First-principles data

When CsTlPb (space group Cm) is calculated with DFT-r2SCAN, the volume is 44.8 Å³/atom.
When Ca2Ge (space group Pnma) is calculated with DFT-r2SCAN, the electron density of states mass is 0.40 m_e, the effective density of conduction states at 300 K is 6.5e+18 per cm³, the distance to the next conduction band is 0.58 eV, the hole mass is 0.47 m_e, the hole density of states mass is 0.84 m_e and the effective density of valence states at 300 K is 1.9e+19 per cm³.
When KPuO2 (space group P63/mmc) is calculated with DFT-HSE06, the calculated band gap is 1.54 eV.
We ran DFT-r2SCAN on Pt9Sn2Sb (space group P4/mmm) and found that its states at Fermi level with spin-orbit coupling is 0.30 per eV per atom.
We ran r2SCAN + spin-orbit coupling on YAlS3 (space group Pnma) and found that its valence spin splitting is 0.00 meV, its valence spin splitting coefficient α is 0.00 eV Å, its conduction spin splitting is 0.00 meV and its conduction spin splitting coefficient α is 0.00 eV Å.
When Rb2PaSnSe4 (space group P2/m) is calculated with r2SCAN+rVV10, the field gradient Vzz (Sn) is 2.11 ×10²¹ V/m² and the field gradient's asymmetry (Sn) is 0.06.
We ran DFT-r2SCAN on PtCu3Au4 (space group C2/m) and found that its resistivity times mean free path along worst axis is 13.1 ×10⁻¹⁶ Ω m².
We ran DFT-r2SCAN on Hf3TiC2Se2 (space group P3m1) and found that its states at the Fermi level per eV per atom of its element (Hf 5d) is 0.25, its states at the Fermi level per eV per atom of its element (Ti 3d) is 0.61, its states at the Fermi level per eV per atom of its element (C 2p) is 0.026 and its states at the Fermi level per eV per atom of its element (Se 4p) is 0.024.
When Cu2NiS4 (space group Imma) is calculated with DFT-r2SCAN, the daylight through a 10 nm film is 35 %, the width of hyperbolic range is 0.00 eV and the mean interband ε2 from 800 to 2500 nm is 34.
When Li2CaSiO4 (space group I-42m) is calculated with DFT-r2SCAN, the mean Bader basin volume (Li) is 2.9 Å³, the mean Bader basin volume (Ca) is 11.8 Å³, the mean Bader basin volume (Si) is 2.8 Å³ and the mean Bader basin volume (O) is 15.3 Å³.
We ran r2SCAN+rVV10 on Sn3Br5Cl (space group Cmmm) and found that its field gradient Vzz (Cl) is -8.90 ×10²¹ V/m², its field gradient's asymmetry (Cl) is 0.54, its quadrupole coupling size (Cl) is 17.6 MHz and its highest NQR line (Cl) is 9.21 MHz.
When Tl2Ni2O5 (space group P4/mmm) is calculated with r2SCAN+U, the mean Bader charge (Tl) is 1.33 e, the mean Bader charge (Ni) is 1.37 e and the mean Bader charge (O) is -1.08 e.
When Sr4MnSnO8 (space group P4/mmm) is calculated with r2SCAN+U, the nearest neighbours (Mn–O) is 1.91 Å, the nearest neighbours (Sn–O) is 1.97 Å and the nearest neighbours (Sr–O) is 2.44 Å.
We ran DFT-r2SCAN on Ta4VMo3 (space group Pmmm) and found that its mean Bader basin volume (Ta) is 16.4 Å³, its mean Bader basin volume (V) is 12.7 Å³ and its mean Bader basin volume (Mo) is 18.1 Å³.
We ran r2SCAN shifted to the HSE06 gap on SnO(SO4) (space group C2/c) and found that its onset of direct absorption at 1 per μm is 5.40 eV, its calculated onset above band gap is 0.46 eV, its onset of direct absorption at 10 per μm is 6.31 eV, its direct absorption at 589 nm is 0.00 per μm and its efficiency of an ideal solar cell 0.5 μm thick by direct absorption is 0.0 %.
When Ba2Pd3In6 (space group P-62m) is calculated with DFT-r2SCAN, the mean Bader charge (Ba) is 1.27 e, the mean Bader charge (Pd) is -0.93 e and the mean Bader charge (In) is 0.04 e.